DFT results

| compound | symmetry | functional | remark | result |
|---|---|---|---|---|
| triclinic Cu2MnTi3(PO4)6 | No. 1 | r2SCAN+U | - | spin polarisation of current 100 % |
| triclinic K3Nd(C2O4)3·3H2O | No. 2 | r2SCAN+rVV10 | 4f levels left out | energy above hull 54 meV/atom; density 2.61 g/cm³ |
| ZnAlF6 | R-3 | r²SCAN | - | width of hyperbolic range 0.00 eV; mean interband ε2 from 800 to 2500 nm 7.5 |
| rhombohedral Cs2RbAl3F12 | No. 166 | r²SCAN | - | electrons per atom (filled shells, Cs 5p) 5.9; band centre from the valence band top (filled shells, Cs 5p) -4.31 eV; electrons per atom (filled shells, Rb 4p) 6.0; band centre from the valence band top (filled shells, Rb 4p) -6.32 eV; electrons per atom (filled shells, Al 3p) 0.5; band centre from the valence band top (filled shells, Al 3p) -3.50 eV |
| tetragonal LaIrGaN | No. 129 | r²SCAN | - | permittivity at 633 nm (ε1) 7.3; permittivity at 633 nm (ε2) 4.7 |
| Rh4PtZn2Ga | P4/mmm | r²SCAN | - | electrons per atom (filled shells, Rh 4d) 8.5; band centre from the Fermi level (filled shells, Rh 4d) -2.54 eV; electrons per atom (filled shells, Pt 5d) 8.9; band centre from the Fermi level (filled shells, Pt 5d) -3.44 eV; electrons per atom (filled shells, Zn 3d) 10; band centre from the Fermi level (filled shells, Zn 3d) -7.17 eV |
| cubic TaCr4Ga | No. 216 | HSE06 | - | calculated band gap 0.0 eV |
| orthorhombic V3ZnN | No. 63 | r²SCAN | - | permittivity at 633 nm (ε1) 1.4; permittivity at 633 nm (ε2) 25 |
| monoclinic LaH(CN2) | No. 11 | r2SCAN+SOC | - | valence spin splitting 0.00 meV; valence spin splitting coefficient α 0.00 eV Å; conduction spin splitting 0.00 meV; conduction spin splitting coefficient α 0.00 eV Å |
| rhombohedral Bi3AsTe3S3 | No. 160 | r2SCAN+rVV10 | - | formation energy -0.3 eV/atom |
| trigonal Ta2Ni4Zn3 | No. 164 | r²SCAN | - | elastic constant (C11) 302 GPa; elastic constant (C12) 156 GPa; elastic constant (C13) 119 GPa; elastic constant (C33) 327 GPa; elastic constant (C44) 38.0 GPa; elastic constant (C14) 42.4 GPa |
| tetragonal VWRu2 | No. 123 | r²SCAN | - | reflectance (450 nm) 62 %; reflectance (550 nm) 63 %; reflectance (633 nm) 62 %; reflectance (650 nm) 63 % |
| tetragonal LaAu2GaAl4 | No. 129 | r²SCAN | - | bulk modulus 102 GPa |
| In2AlF5 | Cmcm | r2SCAN+rVV10 | - | energy above hull 95 meV/atom; cohesive energy 4.49 eV/atom; density 4.03 g/cm³ |
| orthorhombic CuInPoSe | No. 24 | r2SCAN+rVV10 | - | nearest neighbours (Cu–Se) 2.40 Å; nearest neighbours (In–Se) 2.68 Å; nearest neighbours (Cu–Po) 2.69 Å |
| monoclinic Cs5Ce2F12 | No. 12 | r2SCAN+U | - | plasma frequency 0.16 eV; rms Fermi velocity 0.17 ×10⁵ m/s; resistivity times mean free path 345 ×10⁻¹⁶ Ω m²; lowest plasma frequency 0.00 eV; highest plasma frequency 0.28 eV; resistivity times mean free path along best axis 115 ×10⁻¹⁶ Ω m² |